When Ge3N4 (phase not stated) is measured, the formation enthalpy is -65.3 kJ/mol (298 K). With PBE+D3, we obtain for Ge3N4 (I-43d) (remark: doubtful: it includes the strain energy of another functional's geometry) a heat of formation of -0.03 eV/atom.

With PET-OMAD-S (machine-learned potential), we obtain for trigonal TaGaC2 (P3m1) a heat of formation of 0.37 eV/atom.

Calculations on trigonal LuZnKH6 (P3m1) with revPBE (remark: doubtful: it includes the strain energy of another functional's geometry) yield a heat of formation of -0.07 eV/atom.

Experiment gives HfN (cubic, Fm-3m) a formation enthalpy of -1.936 eV/atom (298 K). Calculations on hexagonal hafnium nitride (P6_3/mmc) with GGA-PBE yield a heat of formation of -1.68 eV/atom.